First-principles data

The (010) surface of YbPtGe (space group Pnma) (8.7 Å film) was studied in HSE06, where its vacuum work function equals 3.9 eV. Within PBEsol, Al substituting for Si (12-fold site) in Ti10Si7 (space group P-31m) (1 in 14) is found to have an electronic density of states near the Fermi level (within about 0.4 eV) of 0.765 states/eV per atom. Within HSE06, the (010) surface of Pb2CdSeTe2 (space group No. 44) (film 6.2 angstroms in thickness) is found to have an EA of 3.6 eV. The (100) surface of CaBiO2I (space group No. 107) (film 9.9 angstroms in thickness) was studied in optB86b-vdW (remark: doubtful: it includes the strain energy of another functional's geometry), where its specific surface energy equals 0.9 J m⁻². Within BEEF-vdW, the point defect Nb_{Si} in orthorhombic zinc silicon nitride (space group No. 33) (substitution level 1/8) (remark: doubtful: it includes the strain energy of another functional's geometry) is found to have a ΔE_sub of 2.7 eV. Within r2SCAN+rVV10, the neutral point defect Co_{Zn} (next to 8 Ti and 6 Zn) in Ti4CoZn3 (space group No. 123) (32-atom simulation cell) (remark: doubtful) is found to have a spin polarisation in the vicinity of the Fermi level of 37.00 %. Within PET-OMat-S+D3(BJ) (machine-learned potential), Sc4AlInN6 (space group No. 65) (remark: doubtful: the cell and its end members may not have kept one structure) is found to have a mixing enthalpy with respect to I4/mmm Sc2InN3 and I4/mmm Sc2AlN3 of 20.47 meV per atom. The point defect Cs_{K} (next to 4 F and 2 H) in K2HF (space group No. 123) (substitution level 1/16) was studied in HSEsol, where its calculated largest gap near EF equals 4.731 eV and its calculated energy separation between the highest filled and lowest empty states equals 4.731 eV. The (100) surface of Ta2MoGa2 (space group No. 127) (film 13.4 angstroms in thickness) was studied in vdW-DF2, where its calculated bandgap energy equals 0.0 eV. A neutral Ga vacancy (site 2 of 2) in InGa6P7 (space group R3) (28-atom cell) was studied in r2SCAN+D3(BJ)-ATM (remark: doubtful: the moment doesn't fit the electron count, so bands are partly filled on this k-mesh), where its calculated largest gap near EF equals 1.380 eV and its calculated energy separation between the highest filled and lowest empty states equals 0.000 eV. Within HSE12s, the neutral point defect V_{In} in CaInO2Cl (space group No. 12) (30-atom simulation cell) is found to have a calculated energy separation between the highest filled and lowest empty states of 2.304 eV, a net spin magnetization integrated over the cell of 3 μ_B and a largest atomic spin magnetic moment of 0.875 μ_B. The point defect Mo_{Nb} in WC-type niobium mononitride (substitution level 1/18) was studied in LDA (remark: doubtful: it includes the strain energy of another functional's geometry), where its ΔE_sub equals 1.3 eV.